First-principles data

## iPrOH adsorbed on bare Rh(111), adsorbed without dissociation, 1.01/nm²
rev-vdW-DF2 results
shortest bond from adsorbate O to surface Rh: 2.24 Å